Computed values

- Ba<sub>6</sub>Sr<sub>8</sub>Ni(11-20) surface (R-3), 11.3 Å film: r2SCAN meta-GGA density of states within about 0.2 eV of the Fermi energy 1.305 states/eV per atom
- ScNb<sub>2</sub>O<sub>6</sub>(001) surface (P2<sub>1</sub>/c), 8.5 Å film: HSE06 hybrid DFT density of states within about 0.2 eV of the Fermi energy 0.122 states/eV per atom
- YNi<sub>2</sub>Sb<sub>2</sub>, (100)-cut slab, about 9 Å thick (on the ordered crystal's own axes), with Fe for the outermost Ni: r2SCAN meta-GGA density of states within about 0.2 eV of the Fermi energy 0.552 states/eV per atom, spin polarization P close to the Fermi level -12.00 %, largest local spin magnetic moment μ<sub>spin</sub> 2.763 μB
- SrAg<sub>4</sub>(100) surface (I4/mmm), 8.6 Å film: v2-sregTM (remark: doubtful) density of states within about 0.2 eV of the Fermi energy 0.412 states/eV per atom